Calculated properties

r²SCAN+rVV10//rev-vdW-DF2 run on the reaction MoH2(EtCp)2(g) + 28 N2O(g) → Mo(s) + 14 CO2(g) + 10 H2(g) + 28 N2(g) (remark: this method missed its lab check, putting depositions too far uphill) finished: ZPE-uncorrected reaction energy (electronic energies only) = -64.27 eV, Gibbs free energy of reaction at 200 °C and 1 bar partial pressure of each gas = -82.51 eV, Gibbs free energy of reaction at 300 °C and 1 bar partial pressure of each gas = -85.70 eV, Gibbs free energy of reaction at 400 °C and 1 bar partial pressure of each gas = -88.97 eV
rev-vdW-DF2 run on reaction Ru(dmpd)2(g) + 3 H2(g) → Ru(s) + 7 C2H4(g), dmpd: 2,4-dimethylpentadienyl (remark: this method missed its lab check, putting depositions too far uphill) finished: ZPE-uncorrected reaction energy (electronic energies only) = 2.45 eV, Gibbs free energy of reaction at 200 °C and 1 bar partial pressure of each gas = -0.46 eV, Gibbs free energy of reaction at 300 °C and 1 bar partial pressure of each gas = -1.09 eV, Gibbs free energy of reaction at 400 °C and 1 bar partial pressure of each gas = -1.69 eV